First-principles data

We ran DD-r2SCAN on the Na-B pair (NaMg–BMg) in periclase (MgO) (in its lowest form at each charge) (remark: not checked against measurements) and found that its charge-state +1 relaxation volume, Fermi level pinned to the valence band edge is 8.3 Å³ and its Ω_rel for q = +1 with E_F at the conduction-band minimum is 18.7 Å³.

We ran HSE06 on the Cl-C pair (ClC–CSi) in 4H-SiC (in its lowest form at each charge) (remark: not checked against measurements) and found that its charge-state +3 relaxation volume, Fermi level pinned to the valence band edge is 1.6 Å³, its Ω_rel for q = +3 with E_F at the conduction-band minimum is 2.8 Å³, its biaxial strain coefficient of the formation energy ((001) plane, tensile strain positive) in charge state +3, Fermi energy at the valence-band maximum is -196 meV/%, its strain sensitivity of the defect formation energy under [100] uniaxial tensile stress, signed minimum over orientations (q = +3, Fermi level at VBM) is -113 meV/% and its maximum strain derivative of the defect formation energy over orientations, uniaxial tension along [100], charge state +3, Fermi level at the VBM is -6 meV/%.

We ran DD-r2SCAN on the vacancy-W pair (VO–WHf) in ordered Hf0.5Zr0.5O2 (#7) (an ordered alloy, in its lowest form at each charge) (remark: the spin is unsure; not checked against measurements) and found that its charge-state +2 relaxation volume, Fermi level pinned to the valence band edge is -5.3 Å³, its Ω_rel for q = +2 with E_F at the conduction-band minimum is -0.9 Å³, its biaxial strain coefficient of the formation energy ((001) plane, tensile strain positive) in charge state +2, Fermi energy at the valence-band maximum is 38 meV/% and its strain sensitivity of the charged-state formation energy at the VBM, q = +2, uniaxial tensile stress along [100], signed per unit tensile strain is -38 meV/%.

When the H-S pair (H_i–S_O) in monoclinic HfO2 (#14) (in its lowest form at each charge) is calculated with DD-r2SCAN (remark: not checked against measurements), the charge-state -1 relaxation volume, Fermi level pinned to the valence band edge is 7.0 Å³, the Ω_rel for q = -1 with E_F at the conduction-band minimum is 5.7 Å³, the biaxial strain coefficient of the formation energy ((001) plane, tensile strain positive) in charge state -1, Fermi energy at the valence-band maximum is -306 meV/% and the strain sensitivity of the charged-state formation energy at the VBM, q = -1, uniaxial tensile stress along [100], signed per unit tensile strain is -100 meV/%.

When the Si-N pair (SiAl–NO) in theta-Al2O3 (in its lowest form at each charge) is calculated with HSE06 (remark: not checked against measurements), the relaxation volume in charge state 0 is -0.5 Å³, the strain derivative of the formation energy in charge state 0 under tensile biaxial strain in the (001) plane is -14 meV/% and the strain derivative of the defect formation energy under uniaxial tension along [100], charge state 0 is -30 meV/%.

When Al on Ge's site next to a vacancy of O in alpha-quartz GeO2 (P3121) (in its lowest form at each charge) is calculated with DD-r2SCAN (remark: not checked against measurements), the relaxation volume in charge state 0 is 2.1 Å³.

We ran r2SCAN on the As-Al pair (AsSi–AlSi) in alpha-quartz SiO2 (in its lowest form at each charge) (remark: the pair may not be bound; not checked against measurements) and found that its charge-state -2 relaxation volume, Fermi level pinned to the valence band edge is 25.5 Å³, its Ω_rel for q = -2 with E_F at the conduction-band minimum is -4.3 Å³, its biaxial strain coefficient of the formation energy ((001) plane, tensile strain positive) in charge state -2, Fermi energy at the valence-band maximum is -75 meV/%, its strain sensitivity of the defect formation energy under [100] uniaxial tensile stress, signed minimum over orientations (q = -2, Fermi level at VBM) is -51 meV/% and its maximum strain derivative of the defect formation energy over orientations, uniaxial tension along [100], charge state -2, Fermi level at the VBM is -13 meV/%.

We ran r2SCAN on the Zn-Si pair (ZnIn–SiIn) in bixbyite In2O3 (#206) (in its lowest form at each charge) (remark: not checked against measurements) and found that its relaxation volume in charge state 0 is -12.1 Å³, its biaxial strain coefficient of the defect formation energy ((001) plane, tensile positive), lowest value over all orientations, charge state 0 is 51 meV/%, its largest (most positive or least negative) strain derivative of the formation energy among defect orientations, (001) biaxial tension, q = 0 is 182 meV/%, its dE_f/dε for uniaxial stress ∥ [110] (ε > 0 in tension, q = 0, min. over orientations) is 2 meV/% and its strain derivative of the defect formation energy for uniaxial stress along [110] (tensile strain positive), charge state 0, maximum over defect orientations is 74 meV/%.

We ran HSE06 on the N-Mg pair (NP–MgIn) in ZB InP (in its lowest form at each charge) and found that its charge-state -1 relaxation volume, Fermi level pinned to the valence band edge is -29.8 Å³, its Ω_rel for q = -1 with E_F at the conduction-band minimum is -44.0 Å³, its biaxial strain coefficient of the formation energy ((001) plane, tensile strain positive) in charge state -1, Fermi energy at the valence-band maximum is 120 meV/%, its strain sensitivity of the defect formation energy under [110] uniaxial tensile stress, signed minimum over orientations (q = -1, Fermi level at VBM) is 57 meV/% and its maximum strain derivative of the defect formation energy over orientations, uniaxial tension along [110], charge state -1, Fermi level at the VBM is 61 meV/%.

When the Mg-Be pair (MgAl–BeAl) in wurtzite AlN (#186) (in its lowest form at each charge) is calculated with DD-r2SCAN (remark: not checked against measurements), the charge-state -1 relaxation volume, Fermi level pinned to the valence band edge is 1.2 Å³, the Ω_rel for q = -1 with E_F at the conduction-band minimum is -5.8 Å³, the biaxial strain coefficient of the formation energy ((001) plane, tensile strain positive) in charge state -1, Fermi energy at the valence-band maximum is -176 meV/%, the strain sensitivity of the defect formation energy under [100] uniaxial tensile stress, signed minimum over orientations (q = -1, Fermi level at VBM) is -65 meV/% and the maximum strain derivative of the defect formation energy over orientations, uniaxial tension along [100], charge state -1, Fermi level at the VBM is -58 meV/%.

We ran HSE06 on the Zn-F pair (ZnGa–FO) in monoclinic Ga2O3 (in its lowest form at each charge) (remark: not checked against measurements) and found that its relaxation volume in charge state 0 is 3.1 Å³, its strain derivative of the formation energy in charge state 0 under tensile biaxial strain in the (001) plane is -48 meV/% and its strain derivative of the defect formation energy under uniaxial tension along [100], charge state 0 is 0 meV/%.

We ran r2SCAN on Ti substituting for Al (TiAl) in B3 AlAs (in its lowest form at each charge) (remark: not checked against measurements) and found that its charge-state -1 relaxation volume, Fermi level pinned to the valence band edge is 8.3 Å³, its Ω_rel for q = -1 with E_F at the conduction-band minimum is 11.4 Å³, its biaxial strain coefficient of the formation energy ((001) plane, tensile strain positive) in charge state -1, Fermi energy at the valence-band maximum is -41 meV/% and its strain sensitivity of the charged-state formation energy at the VBM, q = -1, uniaxial tensile stress along [110], signed per unit tensile strain is -20 meV/%.

When the H-La pair (H_i–La_Hf) in hafnon (HfSiO4) (in its lowest form at each charge) is calculated with DD-r2SCAN (remark: not checked against measurements), the charge-state +1 relaxation volume, Fermi level pinned to the valence band edge is 18.9 Å³ and the Ω_rel for q = +1 with E_F at the conduction-band minimum is 22.8 Å³.

We ran r2SCAN on the Ge-C pair (GeZr–CO) in monoclinic ZrO2 (#14) (in its lowest form at each charge) (remark: not checked against measurements) and found that its charge-state +2 relaxation volume, Fermi level pinned to the valence band edge is 6.3 Å³, its Ω_rel for q = +2 with E_F at the conduction-band minimum is 6.6 Å³, its biaxial strain coefficient of the formation energy ((001) plane, tensile strain positive) in charge state +2, Fermi energy at the valence-band maximum is 35 meV/% and its strain sensitivity of the charged-state formation energy at the VBM, q = +2, uniaxial tensile stress along [100], signed per unit tensile strain is 81 meV/%.

We ran HSE06 on B on Ga's site next to Sc on Ga's site in wurtzite GaN (P63mc) (in its lowest form at each charge) (remark: not checked against measurements) and found that its relaxation volume in charge state 0 is -7.9 Å³, its strain derivative of the formation energy in charge state 0 under tensile biaxial strain in the (001) plane is 128 meV/%, its dE_f/dε for uniaxial stress ∥ [100] (ε > 0 in tension, q = 0, min. over orientations) is 39 meV/% and its strain derivative of the defect formation energy for uniaxial stress along [100] (tensile strain positive), charge state 0, maximum over defect orientations is 53 meV/%.

When the vacancy-Si pair (VGa–SiGa) in zinc-blende GaP (#216) (in its lowest form at each charge) is calculated with HSE06 (remark: the spin is unsure; not checked against measurements), the relaxation volume in charge state 0 is -12.7 Å³, the biaxial strain coefficient of the defect formation energy ((001) plane, tensile positive), lowest value over all orientations, charge state 0 is 39 meV/%, the largest (most positive or least negative) strain derivative of the formation energy among defect orientations, (001) biaxial tension, q = 0 is 100 meV/%, the dE_f/dε for uniaxial stress ∥ [110] (ε > 0 in tension, q = 0, min. over orientations) is -11 meV/% and the strain derivative of the defect formation energy for uniaxial stress along [110] (tensile strain positive), charge state 0, maximum over defect orientations is 60 meV/%.

When Ca on Y's site next to a vacancy of O in cubic Y2O3 (Ia-3) (in its lowest form at each charge) is calculated with r2SCAN (remark: not checked against measurements), the charge-state -1 relaxation volume, Fermi level pinned to the valence band edge is 4.2 Å³, the Ω_rel for q = -1 with E_F at the conduction-band minimum is -0.1 Å³, the minimum dE_f/dε over defect orientations for biaxial tensile strain in the (001) plane, q = -1, E_F at the VBM is -47 meV/%, the largest (most positive) strain derivative of the formation energy among defect orientations, (001) biaxial tension, charge state -1, Fermi level at the valence band maximum is -32 meV/%, the strain sensitivity of the defect formation energy under [110] uniaxial tensile stress, signed minimum over orientations (q = -1, Fermi level at VBM) is -30 meV/% and the maximum strain derivative of the defect formation energy over orientations, uniaxial tension along [110], charge state -1, Fermi level at the VBM is -2 meV/%.

When As on Si's site next to Se on Si's site in diamond cubic Si (Fd-3m) (in its lowest form at each charge) is calculated with DD-r2SCAN, the relaxation volume in charge state 0 is 7.8 Å³, the strain derivative of the formation energy in charge state 0 under tensile biaxial strain in the (001) plane is -61 meV/%, the dE_f/dε for uniaxial stress ∥ [110] (ε > 0 in tension, q = 0, min. over orientations) is -63 meV/% and the strain derivative of the defect formation energy for uniaxial stress along [110] (tensile strain positive), charge state 0, maximum over defect orientations is 6 meV/%.

We ran HSE06 on Sn on Zn's site next to interstitial H in wurtzite ZnO (P63mc) (in its lowest form at each charge) (remark: not checked against measurements) and found that its charge-state +1 relaxation volume, Fermi level pinned to the valence band edge is 14.6 Å³, its Ω_rel for q = +1 with E_F at the conduction-band minimum is 17.2 Å³, its biaxial strain coefficient of the formation energy ((001) plane, tensile strain positive) in charge state +1, Fermi energy at the valence-band maximum is -178 meV/%, its strain sensitivity of the defect formation energy under [100] uniaxial tensile stress, signed minimum over orientations (q = +1, Fermi level at VBM) is -65 meV/% and its maximum strain derivative of the defect formation energy over orientations, uniaxial tension along [100], charge state +1, Fermi level at the VBM is -19 meV/%.

When the Bi–vacancy pair (VGe–BiGe) in diamond-cubic Ge (in its lowest form at each charge) is calculated with r2SCAN, the relaxation volume in charge state 0 is -4.0 Å³, the biaxial strain coefficient of the defect formation energy ((001) plane, tensile positive), lowest value over all orientations, charge state 0 is -10 meV/%, the largest (most positive or least negative) strain derivative of the formation energy among defect orientations, (001) biaxial tension, q = 0 is 40 meV/%, the dE_f/dε for uniaxial stress ∥ [110] (ε > 0 in tension, q = 0, min. over orientations) is -12 meV/% and the strain derivative of the defect formation energy for uniaxial stress along [110] (tensile strain positive), charge state 0, maximum over defect orientations is 38 meV/%.

We ran DD-r2SCAN on the B-As pair (BGa–AsGa) in ZB GaAs (in its lowest form at each charge) and found that its relaxation volume in charge state 0 is -11.7 Å³, its biaxial strain coefficient of the defect formation energy ((001) plane, tensile positive), lowest value over all orientations, charge state 0 is 11 meV/%, its largest (most positive or least negative) strain derivative of the formation energy among defect orientations, (001) biaxial tension, q = 0 is 88 meV/%, its dE_f/dε for uniaxial stress ∥ [110] (ε > 0 in tension, q = 0, min. over orientations) is -59 meV/% and its strain derivative of the defect formation energy for uniaxial stress along [110] (tensile strain positive), charge state 0, maximum over defect orientations is 70 meV/%.